First-principles data

wurtzite GaN with Fe on 4.17% of the cation sites, stress-free, one quasi-random Ga46Fe2N48 cell, lowest unconstrained path found for polarization reversal in 48 formula units by r²SCAN+rVV10 (remark: not checked against measurements) → switching barrier 123.3 meV per formula unit
Al₀.₇₅Sc₀.₂₅N (wurtzite), Ca content 4.17% and Si content 4.17% of cation sites, stress-free, single Al₃₂Sc₁₂Si₂Ca₂N₄₈ special quasirandom structure, lowest-barrier path found without constraints for polarization reversal in 48 formula units by r²SCAN+rVV10 (remark: not checked against measurements) → switching barrier 75.7 meV per formula unit
w-AlN with 6.25% O on the anion sublattice and 2.08% compensating vacancies on the cation sublattice, (0001) film at -1% biaxial strain, Al47N45O3 cell, uniform polarization reversal through the layered hexagonal structure by LDA (remark: not checked against measurements) → switching barrier 452.1 meV per formula unit, energy of the reversed state relative to the start, with the dopants left in place 0.0 meV per formula unit
AlN (wurtzite), Li content 4.17% and Si content 8.33% of cation sites, stress-free, single Al₄₂Si₄Li₂N₄₈ special quasirandom structure, lowest-barrier path found without constraints for polarization reversal in 48 formula units by PBEsol (remark: not checked against measurements) → switching barrier 83.0 meV per formula unit
GaN (wurtzite), Li content 2.08% and Si content 4.17% of cation sites, zero external stress, single Ga₄₅Si₂LiN₄₈ SQS cell, concerted ferroelectric switching via layered hexagonal geometry by LDA (remark: not checked against measurements) → switching barrier 463.1 meV per formula unit, energy of the reversed state relative to the start, with the dopants left in place -0.1 meV per formula unit, spontaneous polarization (half the charge switched along c) 137.3 μC/cm²
polar orthorhombic Hf₀.₅Zr₀.₅O₂ (space group 29) with a cation-site Ce fraction of 12.5%, (111) film, +2% biaxial strain, one Hf₁₄Zr₁₄Ce₄O₆₄ SQS, lowest-barrier unconstrained switching path found, 32 f.u. by PBEsol (remark: not checked against measurements) → switching barrier 14.0 meV per formula unit
polar orthorhombic (Pca21) Hf0.5Zr0.5O2 with Ca on 3.12% of the cation sites and Ta on 6.25% of the cation sites, stress-free, one quasi-random Zr15Hf14Ta2CaO64 cell, lowest unconstrained path found for polarization reversal in 32 formula units by LDA (remark: not checked against measurements) → switching barrier 50.8 meV per formula unit
polar o-phase Hf₀.₅Zr₀.₅O₂ (Pca21, No. 29) with Se at an anion-site fraction of 6.25%, mechanically free, single SQS configuration Hf₁₆Zr₁₆O₆₀Se₄, uniform polarization flip, spacer layers turn polar and polar layers turn into spacers by r²SCAN+rVV10 (remark: not checked against measurements) → switching barrier 125.6 meV per formula unit, energy of the reversed state relative to the start, with the dopants left in place 82.5 meV per formula unit, spontaneous polarization (half the charge switched along c) 51.6 μC/cm²
vacancy-compensated Eu-doped Pca2₁ HfO₂, Eu on 6.25% of cation sites and vacancies on 1.56% of O sites, zero stress, single Hf₃₀Eu₂O₆₃ SQS, homogeneous polarization switching via Pbcm, O ions crossing the cation planes by r²SCAN+rVV10 (remark: not checked against measurements) → switching barrier 158.5 meV per formula unit, energy of the reversed state relative to the start, with the dopants left in place 4.1 meV per formula unit, spontaneous polarization (half the charge switched along c) 66.8 μC/cm²
wurtzite AlN with Be on 8.33% of the cation sites and Zr on 8.33% of the cation sites, stress-free, one quasi-random Al40Be4Zr4N48 cell, uniform polarization reversal through the layered hexagonal structure by r²SCAN (remark: not checked against measurements) → switching barrier 188.1 meV per formula unit, energy of the reversed state relative to the start, with the dopants left in place -5.0 meV per formula unit, spontaneous polarization (half the charge switched along c) 126.3 μC/cm²
vacancy-compensated Y-doped Pca2₁ HfO₂, Y on 6.25% of cation sites and vacancies on 1.56% of O sites, biaxially strained (+1%) (111) film, single Hf₃₀Y₂O₆₃ SQS, coherent polarization reversal, O-crossing path through Pbcm (cation planes traversed) by LDA (remark: not checked against measurements) → switching barrier 169.3 meV per formula unit, energy of the reversed state relative to the start, with the dopants left in place -0.2 meV per formula unit, spontaneous polarization (half the charge switched along c) 68.1 μC/cm²
polar o-phase ZrO₂ (Pca21, No. 29) with S at an anion-site fraction of 3.12%, free of stress, Zr₃₂O₆₂S₂ per cell, coherent 180° polarization switching through the tetragonal (t) phase by PBEsol (remark: not checked against measurements; the tetragonal structure is distorted) → switching barrier 77.2 meV per formula unit, energy of the reversed state relative to the start, with the dopants left in place 0.0 meV per formula unit, spontaneous polarization (half the charge switched along c) 60.8 μC/cm²
vacancy-compensated Cr-doped Pca2₁ Hf₀.₅Zr₀.₅O₂, Cr on 18.8% of cation sites and vacancies on 4.69% of O sites, stress-free, single Hf₁₃Zr₁₃Cr₆O₆₁ special quasirandom structure, lowest-barrier path found without constraints for polarization reversal in 32 formula units by HSE06 on r²SCAN+rVV10 geometries (remark: not checked against measurements; may not be the barrier out of the starting state; the saddle is unconfirmed) → switching barrier 87.5 meV per formula unit
polar orthorhombic ZrO₂ (space group 29) with a cation-site Ce fraction of 12.5%, Zr₂₈Ce₄O₆₄ SQS (one configuration), (111) film strained biaxially by -2%, collective polarization reversal with role reversal of polar and spacer layers by PBEsol (remark: not checked against measurements) → switching barrier 11.5 meV per formula unit, energy of the reversed state relative to the start, with the dopants left in place 4.5 meV per formula unit, spontaneous polarization (half the charge switched along c) 46.3 μC/cm²
wurtzite GaN with Ca on 16.7% of the cation sites and Si on 16.7% of the cation sites, (0001) film at -2% biaxial strain, one quasi-random Ga32Ca8Si8N48 cell, uniform polarization reversal through the layered hexagonal structure by PBEsol (remark: not checked against measurements) → switching barrier 508.6 meV per formula unit, energy of the reversed state relative to the start, with the dopants left in place -5.1 meV per formula unit, spontaneous polarization (half the charge switched along c) 135.5 μC/cm²
Nb,N-codoped polar orthorhombic ZrO₂ (Pca2₁) with Nb on 6.25% of cation sites and N on 3.12% of anion sites, stress-free, single Zr₃₀Nb₂O₆₂N₂ special quasirandom structure, lowest-barrier path found without constraints for polarization reversal in 32 formula units by r²SCAN+rVV10 (remark: not checked against measurements; its saddle is one of uniform reversal) → switching barrier 36.0 meV per formula unit
polar orthorhombic (Pca21) HfO2 with Gd on 6.25% of the cation sites and compensating vacancies on 1.56% of the O sites, (111) film at -1% biaxial strain, one quasi-random Hf30Gd2O63 cell, lowest unconstrained path found for polarization reversal in 32 formula units by PBEsol (remark: not checked against measurements) → switching barrier 34.4 meV per formula unit
AlN (wurtzite), Be content 12.5% and Ge content 12.5% of cation sites, stress-free, single Al₃₆Be₆Ge₆N₄₈ special quasirandom structure, lowest-barrier path found without constraints for polarization reversal in 48 formula units by r²SCAN+rVV10 (remark: not checked against measurements) → switching barrier 81.5 meV per formula unit
As-doped wurtzite Al₀.₆₇Sc₀.₃₃N (2.08% anion substitution), zero external stress, single Al₃₂Sc₁₆N₄₇As SQS cell, concerted ferroelectric switching via layered hexagonal geometry by PBEsol (remark: not checked against measurements) → switching barrier 91.8 meV per formula unit, energy of the reversed state relative to the start, with the dopants left in place 13.0 meV per formula unit, spontaneous polarization (half the charge switched along c) 105.2 μC/cm²
polar orthorhombic (Pca21) HfO2 with Pr on 6.25% of the cation sites and compensating vacancies on 1.56% of the O sites, stress-free, one quasi-random Hf30Pr2O63 cell, uniform polarization reversal with the polar and spacer layers swapping roles by PBEsol (remark: not checked against measurements; another path to the same state is lower) → switching barrier 83.1 meV per formula unit
vacancy-compensated Sr-doped Pca2₁ Hf₀.₅Zr₀.₅O₂, Sr on 3.12% of cation sites and vacancies on 1.56% of O sites, Zr₁₆Hf₁₅SrO₆₃ SQS (one configuration), (001) film strained biaxially by -3%, collective polarization reversal with role reversal of polar and spacer layers by PBEsol (remark: not checked against measurements) → switching barrier 63.6 meV per formula unit, energy of the reversed state relative to the start, with the dopants left in place 29.2 meV per formula unit, spontaneous polarization (half the charge switched along c) 58.4 μC/cm²
C-doped Pca2₁ Hf₀.₅Zr₀.₅O₂ with C substituting on 1.56% of the anion sublattice and compensating O vacancies on 1.56% of O sites, zero stress, single Hf₁₆Zr₁₆CO₆₂ SQS, homogeneous polarization switching via Pbcm, O ions crossing the cation planes by r²SCAN (remark: not checked against measurements) → switching barrier 184.8 meV per formula unit, energy of the reversed state relative to the start, with the dopants left in place -3.9 meV per formula unit, spontaneous polarization (half the charge switched along c) 75.0 μC/cm²
Hf₀.₅Zr₀.₅O₂, polar orthorhombic Pca21 structure, O sublattice 1.56% vacant with no charge compensation, ε = -2% (biaxial), (111) film, Hf₁₆Zr₁₆O₆₃ SQS supercell, uniform P reversal along the tetragonal-mediated path by HSE06 on r²SCAN+rVV10 geometries (remark: not checked against measurements) → switching barrier 45.3 meV per formula unit
AlN (wurtzite), In content 16.7% and Gd content 16.7% of cation sites, stress-free, single Al₃₂In₈Gd₈N₄₈ special quasirandom structure, lowest-barrier path found without constraints for polarization reversal in 48 formula units by HSE06 on r²SCAN+rVV10 geometries (remark: not checked against measurements) → switching barrier 55.4 meV per formula unit